At the GGA-PBEsol level, monoclinic ordered Sc0.5Ga0.5N (space group C2/m, monoclinic) shows a mean atomic volume of 10 Å³ per atom. At the GGA-PBEsol level, monoclinic CoSbS (space group P21/c, monoclinic) shows an E_f of -0.5 eV per atom. According to SevenNet-0+D3(BJ) (machine-learned potential), S replacing O (5-fold site) in orthorhombic SnSrO3 (space group Pnma, orthorhombic) (1 in 24) has a ΔE_sub of 3.4 eV. At the rVV10 level, monoclinic Pt4HfS4Se6 (space group Cm, monoclinic) shows a mean atomic volume of 22 Å³ per atom. At the HISS level, the (001) face of cubic CsBH4 (space group F-43m, cubic) (3.6 Å film) shows an ionization energy of 7.7 eV. At the AM05 level, Fe substituting for In (next to 4 Sb) in In5P2AsSb2 (space group F222) (1 in 15) (remark: doubtful: it includes the strain energy of another functional's geometry) shows a ΔE_sub of 1.6 eV. According to GGA-PBEsol, the (11-20) surface of SrZrPI (space group R3m) (4.0 Å film) has an average DOS within approximately ±0.2 eV of the Fermi level of 1.038 states/eV per atom. At the GGA-PBEsol level, tetragonal IrCrHf2 (space group P4/mmm, tetragonal) shows a mean atomic volume of 16 Å³ per atom.